DFT results

| Compound | System | Method | Theoretical band gap [eV] |
|---|---|---|---|
| TaPd3 | (10-10) film, about 14 Å thick ({10-10} on the underlying hexagonal axes), with Au for the outermost Pd | HSEsol | 0.00 |